DFT results

## tetragonal CuInS2(110)/α-SrTa2O6(001) interface
r2SCAN+rVV10 results
separation work: 0.57 J/m²
shortest film–substrate distance: 2.12 Å
interface dipole: 0.47 eV

## AlN(10−10) covered by Rh(111)
r2SCAN+rVV10 results
remark: this method failed its lab check
ideal work of separation (W_sep): 2.64 J/m²
effective work of adhesion min(W_sep, 2γ_metal): 2.64 J/m²
wetting angle: 91 deg

## tetragonal Ba3SiO5(110)/monoclinic Y2MoO6(100) interface
r2SCAN+rVV10 results
separation work: 1.34 J/m²
shortest film–substrate distance: 2.21 Å
interface dipole: -1.53 eV

## body-centered cubic Ta(110)/trigonal Zr5Te6(10-10) interface
r2SCAN+rVV10 results
separation work: 2.75 J/m²
shortest film–substrate distance: 2.69 Å
CPD: 0.77 eV

## orthorhombic perovskite BaTiO3(100)/tetragonal LaCuOSe(102) interface
r2SCAN+rVV10 results
separation work: 1.49 J/m²
shortest film–substrate distance: 1.94 Å
interface dipole: 0.57 eV

## trigonal Te(10-10)/tetragonal AcOBr(001) interface
r2SCAN+rVV10 results
separation work: 0.23 J/m²
shortest film–substrate distance: 3.57 Å
interface dipole: -0.10 eV

## F-43m BN(110) on P-3m1 HfS2(0001)
r2SCAN+rVV10 results
separation work: 0.30 J/m²
shortest film–substrate distance: 3.22 Å
interface dipole: -0.07 eV

## AlF3(10−10) covered by Ir(001)
r2SCAN+rVV10 results
remark: this method failed a lab check: a work of adhesion's change between two substrates
ideal work of separation (W_sep): 0.16 J/m²
effective work of adhesion min(W_sep, 2γ_metal): 0.16 J/m²
wetting angle: 163 deg

## I-42d AgAlS2(101) on Pmn21 Ag3AsS4(010)
r2SCAN+rVV10 results
separation work: 0.47 J/m²
shortest film–substrate distance: 2.50 Å
interface dipole: 0.18 eV

## hexagonal WC(10-11)/tetragonal MgSiAs2(110) interface
r2SCAN+rVV10 results
remark: this method failed a lab check: work of separation
separation work: 2.63 J/m²

## tetragonal CdSiAs2(101)/tetragonal ZnGeAs2(101) interface, coincidence cell 2
r2SCAN+rVV10 results
separation work: 1.62 J/m²
shortest cross-interface distance d_min: 2.36 Å
interface dipole: -0.23 eV

## Fd-3m Si(110) on Pm-3m Ca3BiN(110)
r2SCAN+rVV10 results
separation work: 1.17 J/m²
shortest film–substrate distance: 2.79 Å
interface dipole: 2.96 eV